Computed values

With HSE06 hybrid DFT, we obtain for a Pt_Sn^{0} center in tetragonal TiPt6Sn in #123 (32-atom supercell, referenced to the pure elements) (remark: doubtful: it includes the strain energy of another functional's geometry) a formation energy E_f of 2.03 eV.